DFT results

[r2SCAN + SOC] hexagonal AuGeLa in P63mc, no. 186 (remark: The undoped crystal's own electrons and holes change the coefficient by 10 μV/K or more up to 10²⁰ per cm³ at 300 K, up to 10²⁰ at 600 K and up to 10²¹ at 900 K, and the second set's often at heavier doping and lower temperature too. Those values, of which some even have their sign reversed, hang on the overlap, and on giving electrons and holes the same relaxation time. r2SCAN can close a real gap): undoped electrical conductivity over relaxation time along the a axis at 300 K = 68 ×10¹⁸ per Ω m s, undoped electrical conductivity over relaxation time along the a axis at 600 K = 70 ×10¹⁸ per Ω m s, undoped electrical conductivity over relaxation time along the a axis at 900 K = 74 ×10¹⁸ per Ω m s, intrinsic electrical conductivity in the c direction divided by the relaxation time at 300 K = 19 ×10¹⁸ per Ω m s, intrinsic electrical conductivity in the c direction divided by the relaxation time at 600 K = 22 ×10¹⁸ per Ω m s, intrinsic electrical conductivity in the c direction divided by the relaxation time at 900 K = 25 ×10¹⁸ per Ω m s
[r2SCAN meta-GGA] ZnAlAsS in R3m, Zn 2p core level, reference: zinc, in space group 194: EB referred to the valence-band maximum (VBM) = 1021.66 eV, core-electron binding energy shift (ΔCEBE) = -0.14 eV, initial-state core-level shift = -1.27 eV, final-state contribution to the CLS = 1.13 eV